DFT results

[detailed balance with unit sticking on r²SCAN+rVV10//rev-vdW-DF2] C2H4 on Ru(10-15) (remark: the same calculation in rev-vdW-DF2 missed its lab check on binding energies): log₁₀ of the desorption rate coefficient in s⁻¹ at 200 °C = -4.8, log₁₀ of the desorption rate coefficient in s⁻¹ at 300 °C = -1.2, log₁₀ of the desorption rate coefficient in s⁻¹ at 400 °C = 1.4